Computed values

PdTa on amorphous SiO2 was studied in r2SCAN meta-GGA (remark: a learned potential made the glass), where its effective work function equals 4.371 eV, its vacuum work function of the separated metal slab equals 4.300 eV and its work of separation with slabs frozen at the interface geometry equals 1.081 J/m².
a Hf3Ag gate on a-Al2O3 was studied in r2SCAN meta-GGA (remark: a learned potential made the glass; this method failed a lab check: effective work function on HfO₂), where its effective work function equals 3.646 eV.
Within r2SCAN meta-GGA, a Ti3Ni gate on a-ZrO2 (remark: a learned potential made the glass; this method failed a lab check: effective work function on HfO₂) is found to have an effective work function of 3.688 eV.
Within r2SCAN meta-GGA, a largely disordered AlBa gate on a-ZrO2, interfacial oxygen 2 nm⁻² (remark: a learned potential made the glass; this method failed its lab check) is found to have an effective work function of 3.586 eV.
a crystalline Ta3TiN4 gate on a-Al2O3, interfacial oxygen 7 nm⁻² was studied in r2SCAN meta-GGA (remark: a learned potential made the glass; this method failed its lab check), where its effective work function equals 5.275 eV.
Within r2SCAN meta-GGA, a largely disordered IrPb gate on a-HfO2, interfacial oxygen 4.5 nm⁻² (remark: a learned potential made the glass; this method failed its lab check) is found to have an effective work function of 4.941 eV.
Within r2SCAN meta-GGA, an Os3Al gate on a-SiO2 (remark: a learned potential made the glass) is found to have an effective work function of 4.237 eV and a vacuum work function of the separated metal slab of 4.383 eV.
Within r2SCAN meta-GGA, a crystalline HfTiN2 gate on a-HfSiO4, interfacial oxygen 4.5 nm⁻² (remark: a learned potential made the glass; this method failed its lab check) is found to have an effective work function of 4.659 eV.